First-principles data

* ZnMnGe (P4/nmm): r²SCAN (remark: the magnetic order is undecided) largest atomic moment 3.34 μB, magnetisation 0.00 T, size of the spin polarisation at Fermi level 0.00 %, lead of parallel spins over the best other order -2 meV per magnetic atom
* Cu₂GdO₄ (C2/c): r²SCAN largest atomic moment 6.89 μB, magnetisation 0.00 T, lead of parallel spins over the best other order -2 meV per magnetic atom
* WInO₄ (Cmmm): r2SCAN+U (remark: the magnetic order is undecided) largest atomic moment 0.45 μB, magnetisation 0.16 T, lead of parallel spins over the best other order 0.0 meV per magnetic atom
* Ni₈Zn₇AgO₁₆ (R3̄m): HSE (remark: the magnetic order is undecided) largest atomic moment 1.71 μB, magnetisation 0.11 T, lead of parallel spins over the best other order -3 meV per magnetic atom
* Ca3La2Ag3VF18 (Pm): r²SCAN (remark: the magnetic order is undecided) largest atomic moment 1.54 μB, magnetisation 0.06 T, lead of parallel spins over the best other order 0.0 meV per magnetic atom
* Bi₁₆Al₃₁CoSb₁₆ (C2): r2SCAN+rVV10 largest atomic moment 2.12 μB, magnetisation 0.01 T, size of the spin polarisation at Fermi level 75 %, lead of parallel spins over the best other order 9 meV per magnetic atom
* IrMnO₄ (Cmmm): r2SCAN+rVV10 largest atomic moment 2.68 μB, magnetisation 0.41 T, size of the spin polarisation at Fermi level 65 %, lead of parallel spins over the best other order 10 meV per magnetic atom
* AlFe₂Tm (Pmma): r²SCAN (remark: 4f moments left out; the magnetic order is undecided) largest atomic moment 2.47 μB, magnetisation 0.74 T, size of the spin polarisation at Fermi level 15 %, lead of parallel spins over the best other order 2 meV per magnetic atom